DFT results

Crystal & Space group & Case & Functional & Remark & Result \\
\hline
full-Heusler GaCo2Ti & - & - & r2SCAN & - & Debye temperature from elastic constants 510.1 K \\
ScOBr (scandium oxybromide) & C2/m, No. 12 & on the lattice of ScOI & r²SCAN+D3(BJ) & - & effective mass of electrons 1.80 m₀ \\
SnRh6Cr & P4/mmm, No. 123 & - & r2SCAN & - & DOS within ~0.2 eV of EF 0.816 states/eV per atom; spin polarisation near the Fermi level 24.42 %; largest on-site spin moment 2.284 Bohr magnetons \\
Ge2In2S5 & P-3m1 & - & r²SCAN+rVV10 & - & D_calc 4.666 g cm⁻³; nearest-neighbor distance averaged over all atoms 2.605 Å; lattice parameter along the a axis 3.813 Å; lattice parameter c 15.13 Å; mean In-site bond distance (CN = 3) 2.513 Å \\
ordered Cr3Sn0.5Si0.5 & P3, No. 143 & - & SCAN+rVV10 & - & DOS within ~0.4 eV of EF 0.786 states/eV per atom \\
Ta4Sn4TeSe3 & I4mm, No. 107 & - & r²SCAN+D3(BJ) & - & D_calc 9.386 g cm⁻³; nearest-neighbor distance averaged over all atoms 2.779 Å; lattice parameter along the a axis 5.346 Å; lattice parameter c 19.36 Å; d_avg (Sn site to first-shell neighbours) 3.203 Å \\
In2Ag2Au7 & C2/m, No. 12 & - & r2SCAN & doubtful & lattice parameter along the a axis 9.223 Å; lattice parameter c 5.341 Å; distance from gold to the furthest atom in its first coordination sphere 3.316 Å \\
InGaAl2P2SbAs & Cm & -3% biaxial strain in the (010) plane & PBEsol & - & total energy per atom referenced to zero strain 18.14 meV/atom; direction-averaged in-plane stress σip (positive for tension) -3.979 GPa \\
Ni2Fe7 & P-3m1, No. 164 & +3.6% biaxial strain in the (0001) plane & PBEsol & - & DOS within ~0.2 eV of EF 1.089 states/eV per atom; spin polarisation near the Fermi level -66.65 %; largest on-site spin moment 2.665 Bohr magnetons; magnetocrystalline anisotropy energy (positive for an easy axis) -0.041 meV/atom; magnetocrystalline anisotropy energy density (positive for an easy axis) -0.560 MJ/m³; atomic orbital magnetic moment (most magnetic element) 0.050 Bohr magnetons \\
CdPb2Br6 & P-31m, No. 162 & - & LDA & - & average volume per atom 30.0 Å^3/atom \\
In2Ir2La & I4/mmm, No. 139 & - & PBEsol & - & lowest optical phonon frequency at Γ (imaginary shown as negative) 31.01 1/cm \\
Bi2SnZr6 & P-62m, No. 189 & - & HSE06 & - & incompressibility 112 GPa \\